{"formula": "triclinic Zn8Ge8Te8SO47", "sg": "P1", "xc": "PBE0", "calculated band gap with spin-orbit coupling [eV]": 3.48, "density [g/cm³]": 6.08, "energy above competing phases [meV/atom]": 105}
{"formula": "CuIn3Se5", "sg": "P1", "case": "temperature: 300, carriers: electrons, doping: 19", "xc": "r2SCAN's bands with HSE06's correction to the gap (with spin-orbit coupling)", "calculated band gap with spin-orbit coupling [eV]": 1.15, "experiment": "CuIn3Se5 (ordered vacancy compound): band gap 1.21 eV"}
{"formula": "rhombohedral Li24Nb7AsO32", "sg": "R3m", "xc": "HSE06 hybrid DFT", "calculated band gap with spin-orbit coupling [eV]": 5.52, "density [g/cm³]": 3.99, "energy above competing phases [meV/atom]": 22}
{"formula": "Li8TaNb7O24", "sg": "R3", "xc": "HSE06 hybrid DFT", "calculated band gap with spin-orbit coupling [eV]": 4.99}